Simulation summary

Q: What does optB88-vdW//rev-vdW-DF2 give for CHCHCCH2O* → CCHCCH2O* + H* on Ru(10-11) (remark: not checked against measurements)?
A: The reaction energy for separately adsorbed reactants and products is 0.01 eV.

Task: estimate the r2SCAN+rVV10 result for the reaction NMe2* → NMe* + CH3* (ligand's decomposition on a metal; following HNMe2 → NMe2* + H) on bare Mo(110) surface (1.12 nm² simulation cell) (remark: not checked against measurements).
Answer: reaction energy ΔE -1.50 eV and E_rxn to the product, at the best site located -1.65 eV

Task: estimate the rev-vdW-DF2//r2SCAN+rVV10 result for the reaction Si(OH)(OtBu)3 → C12H27O4Si* + H* (by O-H scission, opening one of the surface's Si-O bonds; Si(OH)(OtBu)3 = tris(tert-butoxy)(hydroxy)silane) on methylated amorphous SiO2 (a model of SiOCH), with 2.8 Si-CH3 and 1.4 OH per nm² (1.45 nm² cell) (remark: not checked against measurements; one patch of a glass that a learned potential made; the slab may have a lower form).
Answer: annealed-surface reaction energy, separated reactants to adsorbed products -1.62 eV

Task: estimate the rev-vdW-DF2 result for Al(CH3)2ClI(a) → Al(CH3)2Cl(a) + I(a) on the Al-terminated (110) face of Al3Ti (remark: this method puts whole depositions too far uphill; an adsorbate has partly split).
Answer: reaction energy for separately adsorbed reactants and products -0.03 eV

Q: What does optB88-vdW//rev-vdW-DF2 give for CH3CHC* → CH2CHC* + H* on Rh(111) (remark: not checked against measurements)?
A: The reaction energy for separately adsorbed reactants and products is 0.15 eV.

Task: estimate the optB88-vdW//rev-vdW-DF2 result for the elementary step SiH2N(C(CH3)(NCH3))(CH3)* → SiHN(C(CH3)(NCH3))(CH3)* + H* on the (111) surface of iridium (remark: not checked against measurements).
Answer: reaction energy for separately adsorbed reactants and products -0.79 eV